{"compound": "Ir(111), with a quarter layer of O in fcc hollows (2×2)", "system": "surface Ir atom (bonded to 9 Ir, and to Cl and Nb of the adsorbate; 1.2 Å below the adsorbate-free surface's top heavy atom) beside reacted NbCl5 (split into Cl4Nb (on Ir and O) and Cl (on Ir)), coverage 0.98 per nm²", "method": "PBEsol ΔSCF on r²SCAN+rVV10 geometries", "remark": "its lab check passed, but had no case like this; other products may be lower", "BE(Ir 4f7/2) relative to the Fermi edge with single-line experimental calibration [eV]": 60.48, "Ir 4f7/2 chemical shift referenced to the substrate's own Ir 4f7/2 line [eV]": -0.33}